Simulation summary

* TlCoScF6 (C2/m): HSE06 theoretical direct band gap 3.86 eV, theoretical E_gap with SO coupling 3.56 eV
* triclinic Pd(NH3)2(NO2)2 (P-1, no. 2): HSE06 theoretical direct band gap 4.09 eV, theoretical E_gap with SO coupling 3.75 eV
* tetragonal BaAuTeF (P4/nmm, no. 129): HSE06 theoretical direct band gap 1.46 eV, theoretical E_gap with SO coupling 1.33 eV, theoretical minimum direct band gap with spin-orbit coupling 1.33 eV
* monoclinic K3Sr2US6 (C2/m, no. 12): r2SCAN+rVV10 theoretical direct band gap 1.47 eV, theoretical E_gap with SO coupling 1.23 eV
* monoclinic Ca(SH)Cl (C2/m, no. 12): r2SCAN+rVV10 theoretical direct band gap 4.24 eV
* NaTcCl4 (P-1): HSE06 theoretical direct band gap 3.00 eV
* W3O8 (P2/c): HSE06 theoretical direct band gap 1.20 eV
* rhombohedral K4BeAs2 (R-3m, no. 166): HSE06 theoretical direct band gap 1.63 eV, theoretical E_gap with SO coupling 1.57 eV
* LiCeBe2H8 (P-3): HSE06 theoretical direct band gap 3.39 eV
* orthorhombic La2Se3 (Pnma, no. 62): r2SCAN+rVV10 theoretical direct band gap 0.84 eV [expt.: La2Se3 (I-43d): band gap 2.3 eV]
* triclinic Na2Mg(SO4)2·16H2O (P-1, no. 2): HSE06 theoretical direct band gap 7.25 eV, theoretical E_gap with SO coupling 7.22 eV
* Cs3Tb2US6 (C2/m): HSE06 (remark: 4f levels left out) theoretical direct band gap 0.80 eV